DFT results

(101) surface of α-cristobalite SiO₂ bearing 2.4 trimethylsiloxy and 2.4 OH groups per square nanometer, O atom (in a molecule with no bond to the surface; bonded to H and C; donating an H bond to O) of intact adsorbed HCOOH, surface coverage 0.61 nm⁻² / r²SCAN on r²SCAN+rVV10 geometries (remark: one of several forms of this termination; at best metastable, as a reacted form is lower) / Bader charge of O (ground state) -1.24 e / Bader charge of O (with the core hole, counting its charge) -0.74 e / adsorbate's gain of Bader electrons with the core hole (which overstates the charge transfer) 0.12